{"compound": "3C-silicon carbide", "space_group": "F-43m", "system": "interstitial As (As(i)) diffusion, 1+ charge state, unpaired electrons: 2", "method": "HSE06", "remark": "If the spin changes on the way, to 0 unpaired electrons, the barrier in r2SCAN could be as low as 3.18 eV; If the spin changes on the way, to 0 unpaired electrons, the barrier in HSE06 could be as low as 3.10 eV", "ΔEm for 3D migration [eV]": 3.33}